Simulation summary

We ran HSE on akdalaite (Al5HO8) and found that its theoretical minimum direct energy gap is 6.95 eV.